DFT results

With HSE, we obtain for Ta on Hf's site next to interstitial H in HfO2 (Pca21) (charge -3, spin 1/2, about C1 symmetry, nucleus: Hf with 7 O at 2.04 to 2.27 Å, 3.47 Å from the atom with the most spin) (remark: hardly checked against measurements for such a metal; the electron may be partly the host's own; the isotropic part lacks core polarization) a principal ¹⁷⁷Hf hyperfine value (smallest in size) of 15.2 MHz, a principal ¹⁷⁷Hf hyperfine value (middle in size) of 15.4 MHz and a principal ¹⁷⁷Hf hyperfine value (largest in size) of 16.0 MHz. With harmonic transition-state theory on rev-vdW-DF2, we obtain for the elementary step CH2NH2* → CH2NH* + H* on the Al/Cu-terminated θ-CuAl2(101) surface (remark: this method missed its lab check on barriers) a log10 of the forward rate constant in s⁻¹ (200 °C) of 3.1, a log10 of the forward rate constant in s⁻¹ (300 °C) of 4.8, a log10 of the forward rate constant in s⁻¹ (400 °C) of 6.1 and a log10 of the backward rate constant in s⁻¹ (300 °C, per site at unit coverages) of 3.4. Calculations on the band of the C-H stretch of CH bonded to two C and Rh (the higher in wavenumber of 2 such; 4 modes per cell) at the reacting site before the step C5H5* + H* → CpH (earlier: CpH dissociates at a bond to H) on bare Rh(111) (1.0 nm² cell) with r2SCAN+rVV10 (remark: such values missed their lab check in r2SCAN+rVV10) yield a harmonic wavenumber (intensity-weighted mean) of 3166 cm-1, an anharmonic wavenumber (Morse estimate) of 3036 cm-1 and a harmonic wavenumber with D in place of H of 2345 cm-1. Calculations on SiH3Cl* → SiH3* + Cl* on Si-terminated IrSi(011) (b < a < c) with 19.1 Ir nm⁻² preadsorbed (supercell area of 1.57 nm²) with harmonic transition-state theory on r2SCAN+rVV10//rev-vdW-DF2 (remark: the same calculation in rev-vdW-DF2 missed its lab check on clean surfaces' barriers; it may split as it lands; the path may rise further; only an estimate, as no saddle converged; may be too fast, as any rise to the separated fragments isn't counted; a reactant or product has no intact minimum; further bonds break past the saddle) yield a log10 of the forward rate constant in s⁻¹ (200 °C) of 9.8, a log10 of the forward rate constant in s⁻¹ (300 °C) of 10.1 and a log10 of the forward rate constant in s⁻¹ (400 °C) of 10.3. Calculations on the Cr_Ti defect in hexagonal Ti (P6_3/mmc, #194) with r²SCAN (remark: not checked against measurements) yield a solution energy (against bulk Cr) of 0.60 eV. Calculations on Ti(CH3)Cl3* → Ti(CH2)Cl3* + H* on Si-terminated C54-TiSi2(111) with 5.9 I/nm² preadsorbed (supercell area of 1.36 nm²) with rev-vdW-DF2 (remark: this method missed its lab check on clean surfaces' barriers; the layer has a lower arrangement that the search missed; the surface itself rearranges; it binds differently on the clean surface) yield an energy of the transition state less that on the clean surface, both relative to the gas of 1.45 eV. Calculations on the etch step (*N)SiF3 + HF(g) → *NH + SiF4(g) (HF breaking the last Si-N back bond; once the site has reacted with 2 HF; the site also has a dative bond to *NH2) on amorphous Si3N4 slab bearing 4.3 NH2 and 4.3 NH per square nanometer of surface (target Si starting with three Si–F bonds (1.61, 1.61, 1.63 Å) and two Si–N bonds (1.73, 2.15 Å), 1.73 Å bond severed, in-plane cell area 1.16 nm²) with r2SCAN+rVV10 (remark: this method missed its lab check on barriers; a barrierless path may exist; its edge-sharing tetrahedra may be unusually reactive; one patch of a glass that a learned potential made; one site of one small amorphous model; the saddle covers only part of the step; the surface is metastable, as it has a lower form) yield an activation barrier (from the adsorbed state) of 1.32 eV, a transition-state energy (relative to the separated reactants) of 0.43 eV and a reverse barrier (from an intermediate) of 1.77 eV. With r2SCAN+rVV10, we obtain for a single W atom adsorbed on a pseudomorphic Cu bilayer on Ir(111) (remark: this method missed its lab check on metal adatoms; the adatom is metastable, as it's lower once it enters or rearranges the surface; it's partly embedded in the top layer; functionals disagree on its spin; the added element's arrangement is assumed) an adsorption energy from the free atom (negative if bound) of -3.708 eV. Calculations on the aqueous conversion of [Ba(C4H4O6)(OH)(H2O)5]⁻ (distorted dodecahedral, singlet, ligand bound by 2 carboxyl O, protonated at alcohol O ×2) to [Ba(C4H4O6)(OH)(H2O)6]⁻ (tricapped trigonal prismatic, singlet, ligand bound by 2 alcohol OH, protonated at coordinated alcohol O ×2) (balanced by liquid water; ligand, in any protonation state: L-tartrate) with ωB97M-V/SMD//B3LYP-D4 with no outer waters (remark: not checked against measurements) yield a standard Gibbs energy change at 25 °C of 24.6 kJ/mol. Calculations on the Pt_Al defect in wurtzite AlN (charge -2, spin 1/2, about C1 symmetry, nucleus: Al with 4 N at 1.80 to 1.91 Å, 3.0 Å from the atom with the most spin) with PBEsol on HSE06 geometries (remark: the isotropic part lacks core polarization) yield an isotropic ²⁷Al hyperfine coupling a of 23.1 MHz and an axial ²⁷Al hyperfine coupling b (A∥ = a + 2b) of 1.83 MHz. Calculations on the reaction Br(g) → Br(surface) on initially unpassivated palladium (111) surface with bromine adsorbed to an areal density of 15.3 atoms/nm² (0.79 nm² supercell) with RPBE//r2SCAN+rVV10 (remark: r2SCAN+rVV10 missed its lab check; a rebuilt layer, which a real surface needn't reach; its electronic state is in doubt; r2SCAN+rVV10's magnetism here may be an artefact) yield a mean reaction energy (from zero up to this coverage) of -1.68 eV. Calculations on an In atom (neighbours O at 2.08, 2.11, 2.12, 2.13 and 2.17 Å; nearest metal Zn at 2.96 Å; 2.32 Å from the defect) at an O vacancy (charge +2; the missing O was bonded to 2 In and 1 Ga; nearest metals In at 2.0 Å, In at 2.3 Å, Ga at 2.5 Å, In at 3.1 Å and In at 3.4 Å) in amorphous 2:1:1 indium-gallium-zinc oxide with r2SCAN ΔSCF (remark: not checked against measurements; a learned potential made the glass; includes a lasting rearrangement of the glass; without the cell's charged background, about 0.2 eV higher per unit of positive charge) yield a core-level In 3d binding-energy shift (relative to its element's mean in the defect-free film) of 0.17 eV. Calculations on the reaction H* + H* → H2(g) (recombinative desorption) at two neighbouring top atoms (Ge-H and Sn-H) on H-covered Ge(111) (1.25 nm² cell) with transition-state theory on rev-vdW-DF2//r2SCAN+rVV10 (remark: r2SCAN+rVV10 missed its lab check on barriers) yield a log10 of the rate constant of crossing the barrier in s⁻¹ (300 °C) of 3.5, a log10 of the rate constant of crossing the barrier in s⁻¹ (400 °C) of 5.0 and a log10 of the rate constant of crossing the barrier in s⁻¹ (500 °C) of 6.0. Calculations on the (Al_Zr–N_O) defect complex in monoclinic ZrO2 (charge -1, spin 1/2, on the O site with 3 Zr at a mean 2.09 Å, about C1 symmetry, nucleus: Zr with 6 O at 2.05 to 2.31 Å and 1 N at 2.22 Å, 2.22 Å from the atom with the most spin) with DD-PBE0 on HSE06 geometries (remark: this charge is never the stable one; the isotropic part lacks core polarization) yield an axial ⁹¹Zr hyperfine coupling b (A∥ = a + 2b) of -0.59 MHz. Calculations on the dissociation of adsorbed COOH into adsorbed CO and OH on the Al-terminated Ni2Al3(10-11) surface with optB88-vdW//rev-vdW-DF2 (remark: the same calculation in rev-vdW-DF2 missed its lab check) yield an activation barrier from the adsorbed reactant of 0.58 eV. Calculations on the TaN(10-11) surface reaction Ta(CH3O)(NH3)* → Ta(CH3O)(NH2)* + H* (ε phase, N-terminated slab) with harmonic transition-state theory on RPBE//rev-vdW-DF2 yield a log10 of the forward rate constant in s⁻¹ (200 °C) of 7.3, a log10 of the forward rate constant in s⁻¹ (300 °C) of 8.2, a log10 of the forward rate constant in s⁻¹ (400 °C) of 8.9 and a log10 of the backward rate constant in s⁻¹ (300 °C, per site at unit coverages) of -4.5.